Simulation summary

We ran r²SCAN+rVV10//rev-vdW-DF2 on the CHNH* ⟶ CH* + NH* dissociation on the mixed Ru/Si-terminated (110) facet of RuSi (CsCl type) (remark: not checked against measurements) and found that its reaction energy (each species adsorbed separately) is -0.26 eV.

When the cleavage of adsorbed HN(CH$_{3}$)$_{2}$ into adsorbed N(CH$_{3}$)$_{2}$ and one H adatom on the Si-terminated (021) face of TiSi$_{2}$ in the C49 structure (lattice constants ordered a < c < b) is calculated with optB88-vdW//rev-vdW-DF2 (remark: not checked against measurements), the reaction energy (each species adsorbed separately) is -0.51 eV.

When the reaction Mo(N(CH3)2)2(NH2)* → Mo(N(CH3)2)(NH2)* + N(CH3)2* on Mo/N-terminated β-Mo2N(001) is calculated with rev-vdW-DF2 (remark: this method puts whole depositions too far uphill), the reaction energy (each species adsorbed separately) is -0.11 eV.

We ran HSE06-D3(BJ)//r²SCAN+rVV10 on the reaction Cl* + H* → HCl(g) (recombinative desorption) at the two atoms of one dimer (Ge-Cl and Ge-H) on Cl/Si(001)-(2×1), Cl-covered everywhere but the reaction site (cell cross-section 2.36 nm² parallel to the surface) (remark: not checked against measurements) and found that its reaction energy (to the separated products) is 2.07 eV, its reaction energy (to the adsorbed products, before desorption) is 1.60 eV and its desorption energy of the gaseous product is 0.48 eV.

When the reaction [C5H7O2]* + HfI4 → I* + [C5H7O2]HfI3* at a full inhibitor layer of acetylacetone (enol) (bound by Hacac → C5H7O2* + ½ H2; 2.7 per nm²) on pristine Cu(111) (cell footprint 1.48 nm²) is calculated with r²SCAN+rVV10 (remark: not checked against measurements; a product has no bond to the surface, and might desorb), the reaction energy (from the separated reactants to the adsorbed products) is -3.00 eV.

When the CH$_{2}$* + O* → CH* + OH* step on the (111) surface of Rh is calculated with RPBE//rev-vdW-DF2 (remark: not checked against measurements), the reaction energy (each species adsorbed separately) is -0.25 eV.

We ran RPBE//rev-vdW-DF2 on the bond scission of adsorbed CNH$_{2}$ that gives CNH* and H* on ruthenium (10$\bar{1}$1) (remark: not checked against measurements) and found that its reaction energy (each species adsorbed separately) is -0.07 eV.

We ran rev-vdW-DF2 on the reaction Mo((CH3)3CN)2(N(CH3)2)* → Mo((CH3)3CN)2* + N(CH3)2* on Mo(111) (remark: this method puts whole depositions too far uphill) and found that its reaction energy (each species adsorbed separately) is -0.87 eV.

When the reaction SiF2I* → SiF2* + I* on Si-terminated MnP-type RhSi(011) (axes b < a < c) is calculated with rev-vdW-DF2 (remark: not checked against measurements), the reaction energy (each species adsorbed separately) is -0.46 eV.

We ran rev-vdW-DF2 on the surface reaction Al(CH$_{3}$)Cl$_{2}$_ads → Al(CH$_{3}$)Cl_ads + Cl_ads on IrAl(110), Al/Ir termination (remark: this method puts whole depositions too far uphill) and found that its reaction energy (each species adsorbed separately) is 0.04 eV.

When the reaction RuH2(PF3)2* → RuH2(PF3)* + PF3* on Al-terminated RuAl(100) precovered with 7.4 Al per nm² (1.07 nm² cell) is calculated with rev-vdW-DF2 (remark: this method puts whole depositions too far uphill), the reaction energy (each species adsorbed separately) is 0.21 eV.

We ran rev-vdW-DF2 on the dissociation of adsorbed AlH$_{2}$(N(CH$_{3}$)$_{3}$) into adsorbed AlH$_{2}$ and adsorbed N(CH$_{3}$)$_{3}$ on W(110) (remark: this method puts whole depositions too far uphill) and found that its reaction energy (each species adsorbed separately) is 0.47 eV.

When the reaction Al(N(CH3)2)2F* → Al(N(CH3)2)2* + F* on Al-terminated Al3Ti(110) is calculated with optB88-vdW//rev-vdW-DF2 (remark: this method puts whole depositions too far uphill), the reaction energy (each species adsorbed separately) is 0.50 eV.

When the reaction 2 P (top layer) → P2(g) + a dimer vacancy (desorption of a group V dimer) at the two atoms of one dimer (bare P and bare P) on clean Si(001)-2×1, strained by +3.0% in its plane (2.51 nm² cell) is calculated with r²SCAN+rVV10 (remark: not checked against measurements), the reaction energy (to the separated products) is 5.08 eV.

We ran RPBE//r²SCAN+rVV10 on the etch step (*Si)2(*SiF)SiF + H(g) → (*Si)(*SiF)SiHF + *Si• (H• breaking the Si-Si back bond) on Si(100)-(2×1) slab fully F-capped at the dimers, one F per dimer atom (simulation cell with a 1.18 nm² cross-section parallel to the surface) (remark: not checked against measurements) and found that its reaction energy (from the separated reactants to the product) is -0.95 eV.

When the reaction CpH* → (Cp)* + H* on Si-terminated Mo3Si(110) is calculated with r²SCAN+rVV10//rev-vdW-DF2 (remark: not checked against measurements), the reaction energy (each species adsorbed separately) is 0.42 eV.

We ran ωB97M-V//r²SCAN+rVV10 on the reaction SiMe2(NMe2)2 → SiMe2(NMe2)* + NMe2* (SiMe2(NMe2)2 = bis(dimethylamino)dimethylsilane) on a-Al$_{2}$O$_{3}$ with a surface OH coverage of 7.2 per nm² (cell footprint 1.11 nm²) (remark: not checked against measurements; a product has no bond to the surface, and might desorb; one patch of a glass that a learned potential made; other bonds change too; the slab has a lower form) and found that its reaction energy (from the separated reactants to the adsorbed products, with the surface annealed) is -1.42 eV.

We ran RPBE//r²SCAN+rVV10 on the reaction Cl* + H* → HCl(g) (recombinative desorption) at two bonded surface atoms (Ge-Cl and Sn-H) on otherwise H-covered Ge(110) (1.36 nm² cell) (remark: not checked against measurements) and found that its reaction energy (to the separated products) is 0.86 eV, its reaction energy (to the adsorbed products, before desorption) is 1.01 eV and its desorption energy of the gaseous product is -0.14 eV.

We ran rev-vdW-DF2 on the formation of Al(CH$_{3}$)$_{2}$* and CH$_{3}$CH(CH$_{3}$)O* from Al(CH$_{3}$CH(CH$_{3}$)O)(CH$_{3}$)$_{2}$* on the Al-terminated γ-TiAl(110) slab (remark: this method puts whole depositions too far uphill) and found that its reaction energy (each species adsorbed separately) is 0.48 eV.

When the reaction CCHCH2CCCHCHC* → CCHCHCCCH2CC* + H* on Ir(211) is calculated with r²SCAN+rVV10//rev-vdW-DF2 (remark: not checked against measurements), the reaction energy (each species adsorbed separately) is 0.20 eV.

When the reaction Sn (second layer) + Si (top layer) → Sn (top layer) + Si (second layer) (direct exchange between the top two layers; the two bonded atoms swap places directly, with no adatom or vacancy to help) on H-covered Si(001)-2×1, strained by −1.5% in its plane (2.29 nm² cell) is calculated with HSE06-D3(BJ)//r²SCAN+rVV10 (remark: not checked against measurements), the reaction energy is -0.01 eV.

We ran optB88-vdW//rev-vdW-DF2 on BO* + * → B* + O* on Al-terminated θ-CuAl$_{2}$(001), with * a surface site (remark: not checked against measurements) and found that its reaction energy (each species adsorbed separately) is -0.74 eV.

When SiI$_{2}$OCH(CH$_{2}$N(CH$_{3}$)$_{2}$)(CH$_{3}$)* → SiIOCH(CH$_{2}$N(CH$_{3}$)$_{2}$)(CH$_{3}$)* + I* on the Si-terminated NiSi$_{2}$(111) surface is calculated with rev-vdW-DF2 (remark: not checked against measurements), the reaction energy (each species adsorbed separately) is 0.02 eV.

When the etch step *ReF2 + *F → ReF3(g) (the Re is an adatom, and takes F from the terrace) on Re(0001) with 1.0×10¹⁴ cm⁻² F adsorbed on the terrace (simulation cell with a 1.05 nm² cross-section parallel to the surface) is calculated with r²SCAN+rVV10 (remark: not checked against measurements), the reaction energy (to the adsorbed products, before desorption) is 0.04 eV.